Calculated properties

Formula	Space group	Functional	Minimum optical phonon frequency ω_min at the Γ point (imaginary modes negative) [cm^-1]	Average electronic part of the relative permittivity	n_avg (long-wavelength limit, mean over directions)	Double refraction (ne − no)
LiAl₂NbO₆ (lithium aluminum niobium oxide)	No. 146	PBEsol	223.7	4.208	2.051	-0.100